Simulation summary

- Nb₂RbO₄ (Pmmn): r²SCAN volume 15.3 Å³ per atom
- TiSc₂C₂ (P3̄m1): r²SCAN (remark: the magnetic order is undecided) largest atomic moment 0.04 μB, magnetisation 0.06 T, size of the spin polarisation at Fermi level 28 %
- Sc2AsS (R-3m): r²SCAN net magnetic moment 0.00 μB per atom
- CoFe₂(011̄2) surface (P3̄m1): r²SCAN surface energy 2.67 J/m²
- tetragonal strontium titanium oxide, Rb at the Sr position (RbSr): the study of a defect (r2SCAN, against HSE06's band edges, with one trapped carrier's self-interaction removed) defect's formation energy in mid-gap, under the growth that favours it 0.81 eV
- yttrium zirconate (Y₂Zr₂O₇) (Fd3̄m): r²SCAN static dielectric constant 40.5
- Pa₂Ra₂O₇ (Cmcm): r²SCAN bulk modulus 96 GPa
- Cr₃Se₄(111) surface (Fd3̄m): r²SCAN surface energy 0.57 J/m²
- Sc2Os (I4/mmm), compare: mixture: RPBE against the same mixture relaxed again energy in RPBE above the mixture of its competing phases -20 meV per atom
- PdSbP (P213): r²SCAN density 7.44 g/cm³, energy above competing phases 94 meV/atom, cohesive energy 3.67 eV/atom, states at Fermi level 0.16 per eV per atom
- barium aluminum niobate (Ba₂AlNbO₆) (Fm3̄m): r²SCAN volume 12.7 Å³ per atom
- Mg₆GeO₈ (Cmmm), ion: Cu, by: interstitial, directions: 1: HSE06 (on a learned potential's structures, which DFT didn't relax again where its forces were small, with any size correction from that potential's own relaxations, and in HSE06's lattice) (remark: here with no correction for the supercell's size) migration barrier for interstitial Cu along the easiest path, by HSE06 4.80 eV
- Zr5Al13Ge2 (Immm): r²SCAN density 4.55 g/cm³, energy above competing phases 7 meV/atom, cohesive energy 4.66 eV/atom, states at Fermi level 0.22 per eV per atom
- Ni3Pd2Au (P-1), (001) surface: RPBE (remark: on the first side of (001), next to Au and Pd) barrier to splitting gaseous CO in RPBE 2.69 eV, barrier to splitting adsorbed CO in RPBE 3.96 eV, transition-state energy for splitting CO in RPBE 2.69 eV, energy of CO's fragments side by side in RPBE 2.41 eV
- chalcopyrite copper thiogallate: r²SCAN density 4.41 g/cm³, energy above competing phases -68 meV/atom, cohesive energy 3.87 eV/atom [measured: density = 4.35 g/cm³ (chalcopyrite)]
- scandium orthoniobate (ScNbO₄) (Cmcm): r²SCAN density 3.94 g/cm³, energy above competing phases 139 meV/atom, cohesive energy 6.86 eV/atom